Simulation summary

| Compound | Space group | System | Method | Remark | Result |
|---|---|---|---|---|---|
| AsGaIn≡As• near Al<sub>2</sub>O<sub>3</sub> on As-terminated In<sub>0.5</sub>Ga<sub>0.5</sub>As(001) | - | 1.3 Å into the In0.5Ga0.5As from interface 1, the upper As-terminated (001) face of In0.5Ga0.5As against Al2O3, total charge 0, reaction: As• + H2O → As-OH + H | HISS | one path at one site in one model; the released atom ends up bonded, not free; an end point may not be fully relaxed; may include a change elsewhere in the stack; the path dips below its start; not checked against measurements | energy difference between final and initial states, E<sub>f</sub> − E<sub>i</sub> 1.23 eV |
| fluorinated silicate glass (SiOF) containing 7 at.% F (Si<sub>36</sub>F<sub>8</sub>O<sub>68</sub> cell) | - | one N2 molecule, closest guest–host pair N···O at 2.55 Å, in one cell's bottleneck, bounded by a ring of 7 Si plus 7 O and centred 2.2 Å from the nearest atom of the glass without the guest | PBE0-D3(BJ) on r2SCAN+rVV10 geometries | not checked against measurements; the glass is a bond-switching model | permeation energy barrier ΔE<sub>perm</sub> (top of the easiest pathway through the glass, with the free gas as zero) 0.79 eV; overall diffusion barrier along the optimal minimum-energy path (MEP) through the glass, referenced to the lowest-energy site 1.07 eV |
| bixbyite In2O3 | Ia-3 | interstitial N, charge +1, spin 1, about C1 symmetry, nucleus: In with 6 O at 2.09 to 2.36 Å and 1 N at 2.33 Å, 2.33 Å from the atom with the most spin | DD-PBE0 on HSE06 geometries | - | ¹¹⁵In nuclear quadrupole coupling constant 137 MHz; atomic spin population (Voronoi partitioning) 0.010 electrons |
| an extra Rh atom in amorphous W64B20N16 | - | relaxed from the largest voids, mean over sites | PBEsol on r2SCAN geometries | the same calculation in r2SCAN missed its lab check; a learned potential made the glass; single hops understate the barrier to diffusion | single-hop diffusion barrier, easiest hop 1.84 eV; saddle-point solution energy of the lowest-barrier hop vs. bulk Rh 1.94 eV |
| atom of nitrogen bound to the Si termination of TiSi(210) (axes chosen so that b < c < a) | - | - | rev-vdW-DF2 | - | net adsorbate charge (Bader partitioning of the electron density) -1.70 e; work function change upon adsorption at one adsorbate per 0.97 nm² 0.16 eV; highest harmonic wavenumber of the adsorbate 545 1/cm |
| cubic intermetallic OsAl | No. 221 | Cl<sub>i</sub> center | RPBE + defect scattering theory | not checked against measurements; spin-orbit coupling would change it | dilute-limit defect resistivity per at.% 5.24 μΩ cm per at.% |
| the gas-phase dissociative electron attachment e⁻ + SiOI2 → SiI2⁻ + O | - | - | CCSD(T)//ωB97X-D3(BJ) | not checked against measurements | thermochemical onset at 0 K 3.71 eV |
| aqueous-phase [VF<sub>2</sub>(H<sub>2</sub>O)<sub>4</sub>] | - | octahedral coordination, spin quartet | ωB97M-V/SMD//B3LYP-D4 with no outer waters | - | Wiberg index W_V–F 0.34; WBI_min(V–OH2) 0.20; highest WBI among the V–H2O bonds 0.22 |
| vacuum-separated ZrO<sub>2</sub> (001) slab containing 6 cation planes and constructed from the tetragonal structure (space group P42/nmc) | - | hkl for a 3.6 × 3.6 × 5.2 Å cell, 2 O_ads (peroxo) per 26 Å² cell per side | one-shot HSE06 on r2SCAN+rVV10 orbitals and geometries | not checked against measurements; the k-mesh can miss a band edge | ionization energy averaged over both surfaces 7.55 eV; EA (average of both surfaces) 3.16 eV; calculated energy band gap (counting any surface states) 4.40 eV |
| Ir | Fm-3m | jump of one solute Ta atom into a neighboring Ir vacancy, 2.72 Å jump with fractional vector 0, 0.5, 0.5 | DFT (PBEsol) | not checked against measurements | forward hop barrier 2.39 eV |
| reaction C2* → 2 C* on Si-terminated PtSi(011) (axes b < a < c) | - | - | rev-vdW-DF2 | this method missed its lab check; the surface itself rearranges | E<sub>a</sub> from the adsorbed reactant 2.69 eV |
| porous OSG (SiCOH) with CH3/Si = 2/3 (Si<sub>27</sub>C<sub>18</sub>O<sub>45</sub>H<sub>54</sub> cell) | - | one H2 molecule, diffusion bottleneck in a single cell, its center 1.94 Å from the closest atom of the guest-free glass, closest contact d(H···H) = 2.32 Å | PBE0-D3(BJ) on r2SCAN+rVV10 geometries | not checked against measurements; the glass is a bond-switching model; one of the path's saddles is unconfirmed, so the barrier may be too low | permeation energy barrier ΔE<sub>perm</sub> (top of the easiest pathway through the glass, with the free gas as zero) -0.02 eV; overall diffusion barrier along the optimal minimum-energy path (MEP) through the glass, referenced to the lowest-energy site 0.08 eV |
| non-crystalline Al<sub>2</sub>O<sub>3</sub> with 7.2 surface OH groups per square nanometer | - | bis(ethylbenzene)molybdenum adsorbed on a full inhibitor layer of butylphosphonic acid (bound by BuPO3H2 + OH* → PC4H10O3* + H2O; 5.4 per nm²), 10 Pa gas pressure, 1.11 nm² cell | transition-state theory on HSE06-D3(BJ)//r2SCAN+rVV10 | not checked against measurements; crowded by its periodic images; one patch of a glass that a learned potential made; the reference layer relaxed to a lower form; the slab has a lower form; with estimated vibrations | log10 of the equilibrium fractional coverage by the intact molecule at 250 °C, ignoring reactions -7.7 |
| isolated neutral Sc–Se diatomic system | - | lowest-lying state found, classical elastic scattering, repulsive part of the interaction, vs. relative kinetic energy | scalar-relativistic LDA | not checked against measurements | momentum-transfer cross section at 100 eV 3.89 Å²; momentum-transfer cross section at 300 eV 2.35 Å²; momentum-transfer cross section at 1000 eV 1.16 Å²; momentum-transfer cross section at 3000 eV 0.576 Å² |
| second intermediate species in Si–N bond rupture through attack of HF<sub>2</sub>⁻ on Si(NHSiH<sub>3</sub>)<sub>2</sub>(NH<sub>2</sub>)-NHSiH<sub>3</sub> (a molecular model of silicon nitride) in aqueous medium | - | 3 further explicit waters, etchant at 1 mol/L, associative path; at this point: adduct | B3LYP-D4/C-PCM | - | length of the Si–N bond to the leaving group 1.853 angstrom; d(Si–F) of the new bond 1.745 angstrom; ∠(new bond, bond to LG) 89 ° |
| clean InP(110) | - | reaction Te (adatom) + P (top layer) → Te (top layer) + P (adatom) (an adatom's exchange into the top layer), 1.47 nm² cell | transition-state theory on RPBE//r2SCAN+rVV10 | not checked against measurements; a lower path may exist | log10 of the rate constant in s⁻¹ at 400 °C 1.4; log10 of the rate constant in s⁻¹ at 550 °C 3.5; log10 of the rate constant in s⁻¹ at 700 °C 4.9 |